Relaxed structures from a DFT study of interstitial H near the interface of amorphous Al2O3 on β-Ga2O3(-201)

They can include metastable forms and reference structures, such as a clean host or a free molecule. Learned potentials proposed many of the starting structures, and made any amorphous part.

A periodic cell (Al96Ga120HO324, charge +1), relaxed in HSE06:
541
Lattice="10.9108 10.5813 0 -10.2616 10.5813 0 0 0 25.3893" pbc="T T T"
Al 0.457 9.939 0.025
Al 0.787 20.518 0.029
Ga -4.619 8.687 0.117
Ga 5.965 8.69 0.114
Ga 3.67 6.66 0.218
Ga 3.994 17.243 0.217
Ga -0.713 2.256 0.357
Ga 1.681 4.239 0.44
Ga -2.433 10.73 0.418
Ga 8.158 10.73 0.427
Ga -0.39 12.835 0.351
Ga 2.005 14.821 0.435
O 3.369 4.857 0.817
O -5.145 6.946 0.771
O 5.443 6.947 0.768
O 3.692 15.44 0.814
O -2.983 9.081 1.025
O 7.602 9.08 1.024
O 0.983 2.672 1.08
O 0.395 5.519 1.07
O -5.826 9.956 1.103
O 4.759 9.956 1.103
O 1.307 13.253 1.073
O 0.718 16.1 1.067
O -2.198 6.136 1.168
O -0.672 11.05 1.171
O 9.917 11.051 1.177
O -6.382 12.491 1.24
O 4.205 12.493 1.238
O -4.058 14.6 1.158
O 6.527 14.599 1.16
O -1.873 16.719 1.165
O 2.609 7.692 1.291
O -0.102 8.494 1.314
O -8.743 10.428 1.321
O 1.843 10.428 1.316
O -3.614 12.018 1.259
O 6.974 12.018 1.262
O 2.933 18.275 1.292
O 0.224 19.077 1.317
O -1.774 3.386 1.418
O -1.449 13.968 1.412
Ga -4.139 5.891 2.012
Ga -3.814 16.472 2.008
Ga -5.927 14.345 2.08
Ga 4.658 14.347 2.079
Ga 1.035 7.19 2.246
Ga -1.901 8.029 2.182
Ga -7.373 9.279 2.162
Ga 3.211 9.279 2.159
Ga -8.191 12.185 2.233
Ga 2.395 12.186 2.227
Ga 1.36 17.774 2.249
Ga -1.576 18.611 2.182
Ga -5.198 11.377 2.414
Ga 5.389 11.377 2.413
Ga -1.213 4.948 2.48
Ga -2.996 13.484 2.475
Ga 7.59 13.484 2.48
Ga -0.886 15.531 2.473
Ga 0.254 10.11 2.624
Ga 0.578 20.693 2.63
O 4.932 5.317 3.111
O -3.476 7.368 3.141
O 7.111 7.367 3.141
O 5.253 15.899 3.113
O 2.756 3.216 3.155
O 3.079 13.799 3.151
O -0.695 6.716 3.262
O -6.95 10.97 3.299
O 3.637 10.97 3.295
O -4.76 13.108 3.332
O 5.825 13.108 3.334
O -0.371 17.299 3.262
O -2.924 4.638 3.363
O 2.07 6.031 3.431
O -6.303 8.19 3.42
O 4.284 8.189 3.418
O 1.482 8.833 3.408
O -1.336 9.456 3.443
O 9.248 9.456 3.448
O -2.597 15.22 3.357
O 2.393 16.616 3.433
O 1.803 19.416 3.415
O 0.617 1.081 3.483
O -4.136 10.258 3.508
O 6.451 10.259 3.51
O 0.942 11.663 3.474
O -0.07 3.929 3.575
O -1.942 12.35 3.598
O 8.644 12.35 3.605
O 0.256 14.514 3.568
Ga 3.781 6.497 3.949
Ga -4.603 8.539 4.009
Ga 5.983 8.539 4.007
Ga 4.104 17.081 3.954
Ga 1.654 4.358 4.067
Ga -2.473 10.687 4.149
Ga -0.259 12.849 4.141
Ga 1.978 14.942 4.064
Ga -0.584 2.266 4.154
Ga 8.113 10.687 4.157
Ga -0.824 6.872 5.134
Ga -0.501 17.459 5.133
Ga -3.021 4.761 5.212
Ga 1.388 8.946 5.246
Ga -7.064 11.096 5.156
Ga 3.525 11.096 5.15
Ga -4.879 13.222 5.19
Ga 5.708 13.225 5.193
Ga -2.696 15.343 5.204
Ga 1.709 19.532 5.254
O -1.317 5.2 5.729
O 0.856 7.272 5.74
O 3.072 9.427 5.746
O -5.365 11.536 5.714
O 5.222 11.538 5.715
O -3.185 13.659 5.748
O -0.994 15.787 5.728
O 1.176 17.859 5.747
O -7.517 9.428 5.753
O 7.401 13.659 5.756
O 1.5 4.476 5.936
O 3.676 6.597 5.861
O -4.718 8.703 5.895
O 5.872 8.702 5.895
O 1.824 15.066 5.933
O 3.996 17.183 5.866
O -0.712 2.378 6.006
O -4.168 5.953 5.957
O -1.967 8.045 5.954
O 0.217 10.155 5.985
O -2.569 10.833 5.991
O 8.016 10.833 6.001
O -8.193 12.281 5.981
O 2.397 12.287 5.967
O -0.384 12.966 5.991
O -6.03 14.41 5.951
O 4.558 14.416 5.952
O -3.839 16.531 5.961
O -1.64 18.628 5.967
O 0.54 20.737 6.005
Ga 4.855 5.375 6.937
Ga -6.485 8.348 6.942
Ga 4.105 8.346 6.933
Ga 5.18 15.963 6.942
Ga 0.508 1.128 6.995
Ga 2.683 3.244 6.974
Ga -0.294 4.137 6.99
Ga 1.904 6.225 6.955
Ga -3.528 7.487 6.954
Ga 7.057 7.486 6.955
Ga -1.348 9.582 6.978
Ga 9.237 9.585 6.993
Ga -4.327 10.477 6.969
Ga 6.259 10.481 6.97
Ga 0.834 11.71 6.972
Ga -2.151 12.602 7.004
Ga 8.433 12.605 7.022
Ga 3.008 13.83 6.966
Ga 0.033 14.722 6.982
Ga 2.227 16.813 6.959
O 2.531 7.778 7.947
O 0.917 2.894 8.001
O -1.857 3.573 8.011
O 3.108 5.02 7.987
O 0.35 5.658 7.998
O -5.309 7.126 7.976
O 5.281 7.123 7.973
O -3.124 9.228 7.987
O 7.462 9.23 7.997
O -5.87 9.891 7.974
O 4.718 9.889 7.97
O 9.635 11.349 8.025
O -0.94 11.356 7.996
O -3.714 12.024 7.994
O 6.867 12.027 8.002
O 1.249 13.48 7.984
O -1.53 14.151 7.999
O 3.429 15.607 7.99
O 0.669 16.245 8.004
O 2.849 18.362 7.959
O -2.498 6.425 8.219
O -0.311 8.521 8.219
O -8.719 10.641 8.238
O 1.87 10.644 8.215
O -6.538 12.767 8.216
O 4.047 12.774 8.212
O -4.371 14.897 8.213
O 6.217 14.905 8.219
O -2.179 17.008 8.231
O 0.006 19.109 8.25
Ga 3.568 11.085 8.748
Ga -3.008 4.764 8.8
Ga -0.803 6.847 8.786
Ga 1.388 8.958 8.761
Ga -7.018 11.082 8.762
Ga -4.855 13.22 8.781
Ga 5.728 13.23 8.783
Ga -2.685 15.337 8.781
Ga -0.485 17.431 8.795
Ga 1.71 19.538 8.787
Ga -5.407 7.249 9.84
Ga 5.174 7.243 9.833
Ga -3.226 9.353 9.847
Ga -1.047 11.472 9.848
Ga 1.135 13.606 9.836
Ga 0.794 3.025 9.859
Ga 2.987 5.137 9.855
Ga 7.349 9.363 9.851
Ga 9.525 11.464 9.881
Ga 3.313 15.73 9.856
O 0.308 1.34 10.422
O 2.495 3.457 10.404
O 4.679 5.578 10.429
O -3.719 7.681 10.42
O 6.86 7.688 10.427
O -1.538 9.798 10.41
O 0.643 11.929 10.401
O 2.821 14.051 10.408
O 4.998 16.17 10.436
O 9.028 9.785 10.472
O -0.357 4.224 10.639
O -6.572 8.427 10.629
O 4.023 8.425 10.63
O 1.271 9.082 10.623
O -4.386 10.557 10.613
O 6.199 10.571 10.618
O -7.131 11.204 10.628
O 3.459 11.212 10.612
O -2.208 12.67 10.622
O 8.377 12.68 10.645
O -4.954 13.339 10.649
O -0.025 14.802 10.607
O -3.105 4.889 10.669
O 1.842 6.326 10.667
O -0.905 6.984 10.654
O 5.626 13.355 10.65
O -2.777 15.459 10.657
O 2.159 16.91 10.686
O -0.607 17.567 10.682
O 1.58 19.653 10.655
Ga -5.933 9.975 11.618
Ga 4.643 9.989 11.609
Ga -8.907 10.848 11.637
Ga 1.689 10.846 11.613
Ga -3.769 12.092 11.632
Ga 6.809 12.12 11.639
Ga -1.573 14.204 11.615
Ga -1.912 3.655 11.652
Ga 0.268 5.758 11.677
Ga -2.688 6.629 11.704
Ga 2.458 7.866 11.653
Ga -0.494 8.727 11.66
Ga -6.725 12.978 11.657
Ga 3.872 12.992 11.655
Ga -4.559 15.091 11.694
Ga 6.029 15.115 11.707
Ga 0.598 16.316 11.665
Ga -2.376 17.187 11.657
Ga 2.792 18.45 11.67
Ga -0.179 19.293 11.712
O 0.129 10.282 12.614
O -8.275 12.384 12.634
O 2.331 12.372 12.624
O -6.131 14.533 12.65
O -4.26 6.072 12.697
O -2.056 8.176 12.654
O -7.711 9.603 12.673
O 2.887 9.606 12.66
O -5.523 11.748 12.712
O 5.068 11.762 12.712
O -3.317 13.865 12.717
O 7.261 13.889 12.733
O 4.451 14.545 12.659
O -1.108 15.937 12.727
O -3.935 16.647 12.682
O 0.435 20.859 12.654
O -0.864 2.587 12.839
O -1.456 5.425 12.765
O 0.696 7.538 12.78
O -4.902 8.912 12.839
O 5.686 8.935 12.832
O -2.733 11.025 12.838
O 7.854 11.049 12.842
O -0.532 13.147 12.824
O 0.975 18.114 12.824
O -1.784 18.689 12.779
O 1.309 4.681 12.854
O 1.613 15.248 12.877
O 3.465 6.845 12.952
O 3.782 17.429 12.969
Ga -1.033 11.47 13.345
Ga 0.833 3.005 13.386
Ga 5.16 7.289 13.415
Ga -3.215 9.348 13.411
Ga 7.347 9.409 13.427
Ga 9.548 11.5 13.358
Ga 1.17 13.545 13.381
Ga 2.977 5.144 13.45
Ga -5.421 7.269 13.464
Ga 3.29 15.728 13.464
H -2.249 17.716 14.273
Al -7.778 9.726 14.436
Al 2.81 9.732 14.429
Al -5.584 11.777 14.513
Al 5.002 11.802 14.517
Al -3.358 13.904 14.505
Al 7.225 13.985 14.531
Al -0.975 15.872 14.506
Al -1.43 5.51 14.586
Al 0.581 7.644 14.593
Al 0.862 18.232 14.642
O -6.13 10.146 14.943
O 4.469 10.154 14.927
O -3.953 12.308 14.996
O 6.631 12.362 14.987
O -2.248 17.085 15.022
O -2.021 3.892 15.055
O 0.208 5.979 15.11
O 1.638 10.82 15.142
O -8.934 10.854 15.133
O -1.691 14.368 15.061
O 0.525 16.542 15.133
O 0.763 2.932 15.216
O 2.184 8.237 15.155
O -1.161 11.541 15.184
O 9.44 11.571 15.201
O 1.067 13.474 15.212
O -4.591 15.055 15.161
O 6.005 15.123 15.218
O 2.466 18.838 15.175
O 2.91 5.053 15.262
O -2.556 6.683 15.318
O -5.237 7.376 15.309
O 5.431 7.382 15.27
O -3.311 9.484 15.253
O 7.3 9.516 15.283
O 3.209 15.622 15.273
O -0.583 8.748 15.396
O -6.712 12.886 15.36
O 3.861 12.892 15.367
O -0.283 19.376 15.467
Al -3.849 16.575 15.801
Al -4.135 6.084 15.927
Al -8.377 12.328 16.023
Al 2.194 12.284 16.007
Al 10.639 10.416 16.095
Al -2.942 11.225 16.111
Al -6.193 14.472 16.099
Al 4.4 14.485 16.111
Al -0.929 2.768 16.207
Al -5.009 9.047 16.167
Al 5.593 9.082 16.165
Al -0.071 10.338 16.17
Al 7.626 11.337 16.15
Al -0.601 13.261 16.222
Al 1.378 5.162 16.442
Al -2.111 8.291 16.43
Al 1.709 15.736 16.47
Al 8.511 8.59 16.679
Al 2.356 8.311 16.96
O 5.953 10.754 17.039
O 8.296 12.906 17.033
Al 2.67 18.905 16.98
O 0.146 1.402 17.11
O -4.607 10.697 17.063
O 0.44 11.938 17.121
O -2.276 12.816 17.07
O -0.085 4.186 17.186
O 3.974 9.045 17.241
O -1.855 10.189 17.234
O 0.228 14.743 17.181
O 1.527 6.783 17.346
O -3.828 8.072 17.337
O -6.628 9.044 17.256
O 8.675 10.303 17.321
O -3.242 15.885 17.263
O 1.819 17.38 17.346
O 2.675 4.159 17.417
O -3.646 5.264 17.4
O 6.796 8.17 17.37
O 2.988 14.773 17.444
O 1.39 20.082 17.439
O 1.053 9.451 17.45
O -7.634 11.622 17.548
O 2.927 11.609 17.546
O -1.261 7.196 17.706
O 5.424 14.121 17.673
O -5.125 14.172 17.662
O -0.958 17.841 17.701
Al -6.156 10.71 17.919
Al 4.418 10.726 17.912
Al -3.267 13.973 18.077
Al 7.305 14.02 18.082
Al -9.168 11.038 18.294
Al 1.404 10.999 18.288
Al -2.056 16.57 18.335
Al -2.367 5.958 18.368
Al 3.826 4.132 18.727
Al 0.342 7.426 18.696
Al 4.143 14.71 18.739
Al 0.673 18.005 18.716
Al -2.473 11.115 18.814
Al -0.362 4.115 18.919
Al 8.09 11.143 18.902
Al -0.066 14.692 18.911
O -1.823 14.867 18.946
O -2.112 4.268 18.977
Al -3.958 8.27 19.112
Al 6.609 8.287 19.149
O -3.644 12.501 19.155
O 6.945 12.522 19.164
O 0.122 5.752 19.56
O 2.099 7.912 19.624
O 0.411 16.338 19.552
O 2.423 18.489 19.616
O 4.167 5.574 19.669
O -3.103 6.811 19.724
O -5.665 8.347 19.71
O 4.906 8.351 19.717
O -3.044 9.634 19.701
O 7.536 9.639 19.748
O -5.892 11.026 19.665
O 4.695 11.029 19.66
O 4.492 16.154 19.674
O -2.795 17.39 19.71
O 0.464 2.877 19.857
O -0.285 8.59 19.921
O -1.13 11.272 19.889
O 9.455 11.28 19.935
O 0.765 13.469 19.86
O 0.042 19.181 19.919
O -9.106 10.765 19.959
O 1.482 10.762 19.957
O -6.775 13.526 19.988
O 3.799 13.524 20.001
Al 3.597 7.184 20.132
Al 3.932 17.768 20.126
Al -5.045 12.651 20.282
Al 5.528 12.661 20.283
Al 1.939 3.073 20.819
Al -6.169 9.717 20.798
Al 4.401 9.727 20.801
Al 2.246 13.653 20.816
Al -0.059 1.283 20.925
Al 1.222 9.111 20.851
Al -1.533 9.606 20.866
Al 9.065 9.606 20.895
Al 0.251 11.859 20.906
Al 1.555 19.698 20.851
O -4.459 14.302 20.973
O 6.122 14.305 20.974
Al 5.02 5.3 21.348
Al 0.319 5.821 21.31
Al 0.634 16.398 21.307
Al -2.603 6.497 21.399
Al 5.346 15.886 21.351
Al -2.283 17.074 21.391
O 1.662 4.66 21.669
O 1.979 15.244 21.662
O -1.351 5.236 21.839
O -6.498 6.87 21.805
O 4.084 6.864 21.808
O -7.673 9.425 21.76
O 2.906 9.43 21.767
O -1.036 15.812 21.828
O -1.942 8.032 21.922
O 0.006 10.243 21.916
O -1.614 18.606 21.92
O 0.342 20.818 21.931
O 1.567 1.831 21.956
O 0.901 7.321 22.003
O -4.86 12.055 21.973
O 5.731 12.057 21.971
O 1.879 12.412 21.952
O 1.221 17.899 21.996
O -4.183 6.243 22.076
O 6.399 6.248 22.068
O -5.047 9.322 22.086
O 5.534 9.325 22.081
O -0.78 12.79 22.24
O -1.092 2.21 22.254
O -2.446 10.541 22.325
O 8.145 10.534 22.344
O 4.279 4.406 22.767
Al -5.104 7.65 22.827
Al 5.476 7.652 22.825
Al 6.48 10.649 22.754
Al -4.105 10.65 22.753
Al -4.663 13.714 22.766
Al 5.925 13.717 22.766
O 4.604 14.992 22.769
Al -1.702 3.736 22.91
Al -1.384 14.313 22.905
Al 2.64 4.76 23.172
Al -1.006 11.227 23.217
Al 9.586 11.229 23.232
Al 2.962 15.343 23.166
O -3.4 3.693 23.494
O -3.081 14.277 23.493
Al -7.484 9.409 23.555
Al 3.097 9.413 23.558
Al 1.73 1.722 23.681
Al 0.973 7.371 23.735
Al -1.964 8.299 23.669
Al 2.049 12.304 23.675
Al 1.297 17.953 23.729
Al -1.64 18.882 23.669
O -3.672 7.971 23.986
O 6.912 7.974 23.981
O 2.047 3.411 24.15
O -7.214 11.113 24.099
O 3.368 11.117 24.098
O 2.368 13.993 24.143
O 2.191 6.135 24.214
O -0.727 7.044 24.241
O -6.322 8.161 24.185
O 4.262 8.164 24.184
O 2.513 16.717 24.209
O -0.403 17.627 24.236
O 1.522 8.952 24.262
O 1.85 19.531 24.26
O 0.235 1.026 24.365
O -0.848 4.154 24.417
O -1.175 9.729 24.402
O 9.417 9.726 24.41
O 0.554 11.609 24.357
O -4.998 12.995 24.408
O 5.59 12.996 24.407
O -0.525 14.738 24.407
O -4.398 10.498 24.503
O 6.182 10.498 24.502
O -2.006 12.253 24.681
O 8.583 12.25 24.686
Al -5.779 11.55 25.147
Al 4.804 11.553 25.144
Al -3.45 13.454 25.148
Al 7.137 13.454 25.15
Al -1.007 5.664 25.302
Al -0.683 16.245 25.296
